First-principles data

crystal & symmetry & system & method & surface energy [J/m²] \\
\hline
(010)-oriented CrAlB$_{3}$ surface & Cm, #8 & 5.9 Å film & PET-OMat-S (machine-learned potential) & 2.31 \\